DFT results

Q: What does PET-MAD-S 1.6 (machine-learned potential) give for the (010) surface of Cd5HgO6 (space group C2/m) (10.0 Å film)?
A: The surface energy is 1.5 J/m2.

Task: estimate the SevenNet-0+D3(BJ) (machine-learned potential) result for neutral Sb on the As site (site 3 of 3) in orthorhombic Ga7As5Sb2 (space group Imm2) (28-atom cell, from the pure elements).
Answer: defect formation energy 0.5 eV

Task: estimate the HSE12 result for orthorhombic TlK2Br3 (space group Immm).
Answer: theoretical smallest direct gap 4.854 eV

Task: estimate the hybrid DFT (HSE06) result for TiCuGeSi (space group P4/nmm).
Answer: density of states within about 0.2 eV of the Fermi level 0.414 states/eV per atom

Task: estimate the DFT (r2SCAN) result for Ag substituting for Au in PdAu (space group R-3m) (1 in 16) (remark: doubtful).
Answer: substitution energy -0.1 eV

Task: estimate the DFT (PBEsol) result for monoclinic Ru2SbAsS2 (space group P2_1).
Answer: volume 17 Å³/atom

Task: estimate the DFT (PBEsol) result for the tetragonal Ni8Mo (100) surface (space group I4/mmm) (3.7 Å film).
Answer: density of states within about 0.2 eV of the Fermi level 1.615 states/eV per atom, spin polarisation near the Fermi level -58.59 % and largest spin moment on one atom 0.672 μB

Task: estimate the r²SCAN+SOC result for the hexagonal radium oxide (11-20) surface (space group P6_3/mmc) (11.6 Å film) (remark: doubtful: it includes the strain energy of another functional's geometry).
Answer: surface energy 0.5 J/m2

Q: What does DFT (r2SCAN) give for Co replacing vanadium in trigonal VNb4C2N3 (space group P3m1) (1 in 4)?
A: The density of states within about 0.4 eV of the Fermi level is 0.374 states/eV per atom, the spin polarisation near the Fermi level is 0.94 % and the largest spin moment on one atom is 1.831 μB.

Q: What does PET-OMat-S (machine-learned potential) give for SrAg2Zn (space group R-3m)?
A: The bulk modulus is 40 GPa.

Task: estimate the HSEsol result for the cubic CuBaAs (001) surface (space group P2_13) (6.6 Å film).
Answer: electron affinity 1.9 eV

Task: estimate the hybrid DFT (HSE06) result for the tetragonal Nb2Ta (001) surface (space group I4/mmm) (4.9 Å film).
Answer: density of states within about 0.2 eV of the Fermi level 0.633 states/eV per atom